Compound	Space group	Theory	Mean density of states in a window of roughly ±0.2 eV centred on EF [states/eV per atom]	Spin polarization P close to the Fermi level [%]	GH [GPa]	Hill-averaged Young's modulus [GPa]	C11 [GPa]	C12 [GPa]
ZnCo2Gd3	P4/mmm	DFT-r2SCAN	0.662	5.36	37.54	94.73	118.7	30.29